Simulation summary

CsO3Cl (R3m, no. 160), Se_Cl center, 1 in every 7 substituted by DFT (PBEsol) → net spin moment of the cell 1 μB, largest spin moment on one atom 0.192 μB
WMoSiGe3 (Cm, no. 8), (010)-oriented surface, 4.9 Å thick by hybrid DFT (HSE06) → calculated band gap 0.00 eV
AgCu3Ni2Sn2 (R-3m, no. 166), (11-20)-oriented surface, 6.4 Å thick by DFT (LDA) (remark: doubtful: it includes the strain energy of another functional's geometry) → surface energy 1.35 J/m²
Al2O3 (C2/c), (010) surface, 5.7 Å film by TASK → ionization potential 7.26 eV
YScAgCu (P4mm, no. 99), Pd_Cu center, 1 in every 8 substituted by hybrid DFT (HSE06) → density of states within about 0.4 eV of the Fermi level 0.588 states/eV per atom
YAlCO (P63mc, no. 186), neutral V_C center, 32-atom host supercell by TASK → net spin moment of the cell 0.064 μB, largest spin moment on one atom 0.022 μB
Y5Ni2Sn (Fmmm, no. 69), neutral V_Y center (14-fold site), relative to the pure elements, supercell of 32 atoms by DFT (r2SCAN) → formation energy 1.29 eV
Co3NiMn4 (Im-3m, no. 229) by DFT (PBEsol) → calculated band gap 0.00 eV
Rb4IrO4 (C2/m, no. 12) by DFT (LDA) → largest spin moment on one atom 1.532 μB
Sr4SSe3 (P2/c) by DFT (PBEsol) (remark: without LO-TO splitting) → highest zone-center phonon frequency 201 cm⁻¹
Hf2TaSe3Te3 (Cm, no. 8), neutral V_Te center (next to 2 Hf and 1 Ta), relative to the pure elements, supercell of 27 atoms by optB88-vdW (remark: doubtful: it includes the strain energy of another functional's geometry) → formation energy 2.70 eV
SrAg2Te2 (P-3m1, no. 164), (11-20)-oriented surface, 9.3 Å thick by vdW-DF-C09 → ionization potential 4.40 eV